Within MACE-MPA-0 (machine-learned potential), a neutral Br vacancy in Cs4H3Br in Pmmm (32-atom cell, from the pure elements) is found to have an E_form of 4.04 eV.